PBEsol on HSE06 geometries run on wurtzite AlN (space group P63mc), Mg on Al's site next to Zn on Al's site, charge 0, spin 1, about Cs symmetry finished: net spin on all the Al atoms = 0.04 electrons, net spin on all the Mg atoms = 0.01 electrons, net spin on all the N atoms = 1.83 electrons, net spin on all the Zn atoms = 0.11 electrons